Formula  System  Functional  Remark  BE(Ir 4f7/2) relative to the Fermi edge with single-line experimental calibration [eV]  XPS chemical shift of Ir 4f7/2 from the substrate component [eV]  ΔBE_initial(Ir 4f7/2) vs. substrate peak [eV]  Final-state contribution to the Ir 4f7/2 core-level shift relative to the substrate peak [eV]
clean (111) surface of iridium  surface Ir atom (bonded to 9 Ir, and to C and Al of the adsorbate; 0.2 Å above the adsorbate-free surface's top heavy atom) beside intact adsorbed AlMeCl2, coverage 0.98 per nm²  r2SCAN ΔSCF on r2SCAN+rVV10 geometries  its lab check passed, but had no case like this  60.56  -0.25  -0.44  0.19